Sm-Mg-Bi compound SmMg3Bi (P4/nmm, #129); DFT (PBEsol); enthalpy of formation -0.34 eV/atom